Computed values

Q: What does DFT-LDA give for LaO6SnTi (space group #82) (remark: doubtful: the cell and its end members may not have kept one structure)?
A: The mixing energy relative to LaTi2O6 and LaSn2O6 in the I-42m structure is 1.782 meV/atom.